DFT results

Measurements on BaNiF4 (Cmc21) find an ordered moment of 1.96 μB (orthorhombic, for Ni, 4.2 K). According to HSE06, BaNiF4 in Cmc21 has a largest sphere-integrated Ni moment magnitude of 1.74 μB.
According to HSE06, CePu2Br8 in Cm, #8 has a largest sphere-integrated Pu moment magnitude of 5.24 μB and a largest sphere-integrated Ce moment magnitude of 0.99 μB.
At the HSE06 level, CuCr2WO8 in Cmmm, #65 shows a largest sphere-integrated Cr moment magnitude of 2.03 μB, a largest sphere-integrated Cu moment magnitude of 0.80 μB and a largest sphere-integrated O moment magnitude of 0.44 μB.
At the HSE06 level, Cs3V2Br9 in P63/mmc, #194 shows a largest sphere-integrated V moment magnitude of 1.81 μB.
According to HSE06, Pb2AcFeO6 in R3, #146 has a largest sphere-integrated Fe moment magnitude of 4.06 μB and a largest sphere-integrated O moment magnitude of 0.11 μB.
According to HSE06, LiCo5F12 in Cmmm, #65 has a largest sphere-integrated Co moment magnitude of 2.94 μB and a largest sphere-integrated F moment magnitude of 0.13 μB.
At the HSE06 level, KSrRu2O8 in C2/m, #12 shows a largest sphere-integrated Ru moment magnitude of 0.63 μB and a largest sphere-integrated O moment magnitude of 0.15 μB.
At the HSE06 level, Cs2RbCrO4 in C2, #5 shows a largest sphere-integrated Cr moment magnitude of 0.78 μB.